Compound  Symmetry  Functional  Result
CF2Gd2  P-3m1  DFT-r2SCAN  elastic modulus c11 212 GPa; elastic modulus c12 79.9 GPa; elastic modulus c13 78.5 GPa; elastic modulus c33 178 GPa; elastic modulus c44 77.4 GPa; elastic modulus c14 7.1 GPa
CrInMo2O8  P-3m1  r2SCAN+U  electron DOS effective mass 2.8 m_0; CB effective density of states at 300 K 1.2e+20 cm^-3; E(next same-spin CB) − E(lowest CB) 0.00 eV; effective mass (holes) 5.6 m_0; valence-band density-of-states effective mass 5.3 m_0; valence-band effective DOS at 300 K 3e+20 cm^-3